With r²SCAN, we obtain for Ag1 Al3 Cu12 (C2/m) a mean Al–neighbor distance (12 nearest neighbors) of 2.583 Å and a mean Ag–neighbor distance (12 nearest neighbors) of 2.625 Å.